crystal & space group & functional & cell volume per atom [Å³/atom] \\
\hline
LiAg3 & Pm-3m & PET-MAD-S 1.6 (machine-learned potential) & 16.6 \\
BiRu2AsO6 & #146 & DFT (PBEsol) & 11.5 \\